Calculated properties

crystal	system	method	remark	areal density of contacts from the film's O to the electrode's Ru [per nm²]	shortest length of contacts from the film's O to the electrode's Ru [Å]	mean length of contacts from the film's O to the electrode's Ru [Å]	areal density of contacts from the film's Hf to the electrode's O [per nm²]	shortest length of contacts from the film's Hf to the electrode's O [Å]	mean length of contacts from the film's Hf to the electrode's O [Å]
(001)-oriented polar orthorhombic Hf0.5Zr0.5O2 (space group Pca2_1) between short-circuited oxygen-terminated RuO2(100) electrodes	8 cation planes thick, ordered alloy, rutile RuO2 strained to fit the film, abrupt single-domain model, polarization counted from cubic fluorite, with 1/2 O added and 1/2 H added for each outermost cation at its top interface, polarized away from the top interface, at the interface that the polarization points toward	r²SCAN+rVV10	not checked against measurements; the film became distorted at an interface; the film reconstructed here	7.6	1.85	2.00	5.0	2.03	2.10